| Formula | Symmetry | Case | measured | Functional | CBM effective mass [mₑ] |
|---|---|---|---|---|---|
| ordered Sn0.5Si0.5O2 | #109 | (001)-plane biaxial strain: -2.4% | - | DFT (PBEsol) | 0.28 |
| cubic perovskite BaTiO3 | - | (001)-plane biaxial strain: -1.6% | unstrained BaTiO3 (phase not stated): electron mass = 10 m_e (smallest effective mass, slightly oxygen-deficient) | DFT (PBEsol) | 0.56 |
| ordered Ga0.2Al0.8Sb | #160 | +1.5% biaxial strain parallel to (0001), zero out-of-plane strain | - | DFT-LDA | 0.06 |
| LaSnAlTiO6 | F-43m | -3.6% uniaxial strain along [001] | - | DFT (PBE) | 1.10 |